Mn replacing Al in corundum (alumina) (charge -1, spin 5/2, about C3 symmetry, nucleus: Al with 6 O at 1.83 to 2.02 Å, 2.82 Å from the atom with the most spin, mean of 3 alike) was studied in HSE06, where its quadrupole coupling constant C_Q(²⁷Al) equals 1.98 MHz, its η_Q equals 0.48, its Voronoi spin population of the atom equals 0.001 electrons and its p-orbital spin population in the atom's PAW sphere equals -0.001 electrons. Within DD-PBE0 on HSE06 geometries, Ti on Al's site next to Zn on Al's site in wurtzite AlN in P63mc (charge +1, spin 1/2, about Cs symmetry, nucleus: Al with 4 N at 1.87 to 1.91 Å, 1.91 Å from the atom with the most spin) is found to have a quadrupole coupling constant C_Q(²⁷Al) of 4.74 MHz and a Voronoi spin population of the atom of -0.001 electrons.